Simulation summary

Q: What does DFT-PBE give for the (100) surface plane of ordered Zr0.5Ti0.5O2 (C2/m) (15.4 Å film)?
A: The average nearest-neighbor distance ⟨dNN⟩ is 1.981 Å, the film thickness (nucleus to nucleus) is 14.24 Å and the smallest interatomic separation is 1.918 Å.

Q: What does DFT (r2SCAN) give for the (110) surface plane of tetragonal lanthanum vanadate (I4_1/amd) (10.5 Å film)?
A: The average nearest-neighbor distance ⟨dNN⟩ is 1.833 Å, the film thickness (nucleus to nucleus) is 9.809 Å and the smallest interatomic separation is 1.693 Å.

Task: estimate the DFT-PBE result for the (11-20) surface plane of ordered In0.5Ga0.5P0.5Sb0.5 (R3m) (6.4 Å film).
Answer: average nearest-neighbor distance ⟨dNN⟩ 2.537 Å, film thickness (nucleus to nucleus) 5.243 Å and smallest interatomic separation 2.403 Å

Task: estimate the DFT-PBE result for the (11-20) surface of Li2F (P-3m1) (4.3 Å film).
Answer: average nearest-neighbor distance ⟨dNN⟩ 1.841 Å, film thickness (nucleus to nucleus) 2.858 Å and smallest interatomic separation 1.819 Å

Task: estimate the DFT-PBEsol result for the (001) surface plane of Zr2N2O (Pnma) (8.4 Å film).
Answer: average nearest-neighbor distance ⟨dNN⟩ 2.036 Å, film thickness (nucleus to nucleus) 7.692 Å and smallest interatomic separation 1.911 Å

Q: What does DFT-PBEsol give for the (010) surface plane of hafnium palladium silicide (HfPdSi) (Pnma) (7.7 Å film)?
A: The average nearest-neighbor distance ⟨dNN⟩ is 2.518 Å, the film thickness (nucleus to nucleus) is 6.040 Å and the smallest interatomic separation is 2.389 Å.

Q: What does DFT-PBE give for the (010) surface plane of monoclinic niobium ditelluride (7.2 Å film)?
A: The average nearest-neighbor distance ⟨dNN⟩ is 2.679 Å, the film thickness (nucleus to nucleus) is 7.238 Å and the smallest interatomic separation is 2.614 Å.

Task: estimate the DFT-PBEsol result for the (001) surface of Zr2N (P42/mnm) (6.5 Å film).
Answer: average nearest-neighbor distance ⟨dNN⟩ 2.134 Å, film thickness (nucleus to nucleus) 4.699 Å and smallest interatomic separation 2.041 Å

Task: estimate the DFT (r2SCAN) result for the (10-10) surface plane of wurtzite aluminum phosphide (13.4 Å film).
Answer: average nearest-neighbor distance ⟨dNN⟩ 2.328 Å, film thickness (nucleus to nucleus) 11.50 Å and smallest interatomic separation 2.241 Å

Task: estimate the DFT-PBEsol result for a (100) film of barium monosilicide (about 7 Å thick, with Ca for the outermost Ba).
Answer: average nearest-neighbor distance ⟨dNN⟩ 2.787 Å, distance between the outermost atomic planes 4.586 Å and nearest-neighbor distance between a substituted site and the rest of the film 3.032 Å

Q: What does DFT-PBE give for the (100) surface plane of intermetallic TiAl4 (C2/m) (7.2 Å film)?
A: The average nearest-neighbor distance ⟨dNN⟩ is 2.739 Å, the film thickness (nucleus to nucleus) is 6.394 Å and the smallest interatomic separation is 2.686 Å.

Task: estimate the DFT-PBEsol result for the (10-10) surface plane of L11 PtCu (R-3m) (3.9 Å film).
Answer: average nearest-neighbor distance ⟨dNN⟩ 2.531 Å, film thickness (nucleus to nucleus) 2.348 Å and smallest interatomic separation 2.502 Å

Q: What does DFT (LDA) give for the (010) surface of monoclinic Ga2S3 (Cc) (12.6 Å film)?
A: The average nearest-neighbor distance ⟨dNN⟩ is 2.246 Å, the film thickness (nucleus to nucleus) is 12.50 Å and the smallest interatomic separation is 2.195 Å.

Q: What does DFT-PBE give for the (11-20) surface of InAlPAs (P3m1) (8.2 Å film)?
A: The average nearest-neighbor distance ⟨dNN⟩ is 2.445 Å, the film thickness (nucleus to nucleus) is 7.092 Å and the smallest interatomic separation is 2.338 Å.

Task: estimate the DFT-PBEsol result for a (001) film of germanium dioxide (about 7 Å thick, with W for the outermost Ge).
Answer: average nearest-neighbor distance ⟨dNN⟩ 1.888 Å, distance between the outermost atomic planes 6.047 Å and nearest-neighbor distance between a substituted site and the rest of the film 1.860 Å

Q: What does DFT-PBEsol give for the (010) surface plane of bismuth gold oxide (BiAuO3) (Ama2) (19.8 Å film)?
A: The average nearest-neighbor distance ⟨dNN⟩ is 2.045 Å, the film thickness (nucleus to nucleus) is 17.51 Å and the smallest interatomic separation is 1.941 Å.

Q: What does DFT-PBEsol give for a (0001) film of intermetallic Zr3Al (about 10 Å thick, with Nb for the outermost Zr)?
A: The average nearest-neighbor distance ⟨dNN⟩ is 2.803 Å, the distance between the outermost atomic planes is 7.560 Å and the nearest-neighbor distance between a substituted site and the rest of the film is 2.804 Å.

Task: estimate the rev-vdW-DF2 result for a sheet of alpha-tin selenide (1 layer).
Answer: average nearest-neighbor distance ⟨dNN⟩ 2.725 Å, distance between the outermost atomic planes 2.803 Å, unit-cell parameter a 4.264 Å and unit-cell parameter b 4.366 Å

Task: estimate the DFT-PBEsol result for the (100) surface plane of indium gallium aluminum antimonide (InGaAlSb3) (Imm2) (8.9 Å film).
Answer: average nearest-neighbor distance ⟨dNN⟩ 2.681 Å, film thickness (nucleus to nucleus) 7.302 Å and smallest interatomic separation 2.627 Å

Task: estimate the DFT-PBE result for the (010) surface of BaSb2 (C2/m) (5.1 Å film).
Answer: average nearest-neighbor distance ⟨dNN⟩ 3.060 Å, film thickness (nucleus to nucleus) 2.519 Å and smallest interatomic separation 2.780 Å

Task: estimate the DFT-PBEsol result for the (11-20) surface plane of ZrSiC2 (P3m1) (6.6 Å film).
Answer: average nearest-neighbor distance ⟨dNN⟩ 1.942 Å, film thickness (nucleus to nucleus) 4.996 Å and smallest interatomic separation 1.777 Å

Task: estimate the DFT-PBE result for the (101) surface plane of theta-Al2Cu (3.8 Å film).
Answer: average nearest-neighbor distance ⟨dNN⟩ 2.485 Å, film thickness (nucleus to nucleus) 2.311 Å and smallest interatomic separation 2.464 Å

Task: estimate the DFT-PBEsol result for the (100) surface of V2RhCoGe2 (Pmn21) (5.6 Å film).
Answer: average nearest-neighbor distance ⟨dNN⟩ 2.353 Å, film thickness (nucleus to nucleus) 4.937 Å and smallest interatomic separation 2.249 Å

Task: estimate the DFT-PBE result for the (110) surface of HfZrCN (P4/mmm) (6.9 Å film).
Answer: average nearest-neighbor distance ⟨dNN⟩ 2.249 Å, film thickness (nucleus to nucleus) 4.788 Å and smallest interatomic separation 2.176 Å